DFT results

[r²SCAN] wurtzite GaN [P63mc], complex of aluminum incorporated on the gallium sublattice and a gallium monovacancy, charge -3, C1 symmetry, local vibrational mode: the 4th highest of 5 found about its light atoms, in a phonon gap: fractional contribution of the defect's aluminum atom to the kinetic energy of the mode = 0.45, mode kinetic energy fraction on N at 1.90 Å from the defect's Al = 0.08, fractional contribution of a nearby nitrogen atom to the kinetic energy of the mode (greater of 2 such contributions) = 0.04, modal KE fraction (nearby N, lower value of 2) = 0.04, mode kinetic energy fraction on N at 1.91 Å from the defect's Al = 0.02, mode kinetic energy fraction on N at 1.92 Å from the defect's Al = 0.02